First-principles data

According to HSE06 ΔSCF on r²SCAN geometries, an O atom (neighbours Ga at 1.84 Å (which has 4 O), Ga at 1.91 Å (5 O), Zn at 2.02 Å (5 O)) in amorphous InGaZnO4 cooled from the melt at 270 K/ps (quenched structure 5, no defects) (remark: not checked against measurements; a learned potential made the glass) has a core-electron binding energy shift ΔCEBE of O 1s from the O mean in the defect-free film of -0.44 eV.